At the r2SCAN-L level, RuNiAl<sub>2</sub> (P4/mmm) shows a density of states within about 0.4 eV of the Fermi level of 0.271 states/eV per atom.
According to r2SCAN+D3(BJ), a sheet of HgTlF6 (P-1) (2 layers) (remark: doubtful: the average over energy may be far from the value at the Fermi level itself, and can even change the other way) has a density of states within about 0.2 eV of the Fermi level of 0.574 states/eV per atom.
At the r2SCAN+SOC level, the neutral chlorine vacancy in Cs<sub>2</sub>NbClI<sub>5</sub> (I4mm) (36-atom cell) shows a density of states within about 0.4 eV of the Fermi level of 0.786 states/eV per atom.
At the r2SCAN+rVV10 level, a neutral scandium-on-tellurium antisite (next to 3 Cu and 2 Sc) in CsSc<sub>3</sub>Cu<sub>2</sub>Te<sub>6</sub> (C2/m) (36-atom cell, from the pure elements) (remark: doubtful: it includes the strain energy of another functional's geometry) shows a formation energy of 3.47 eV.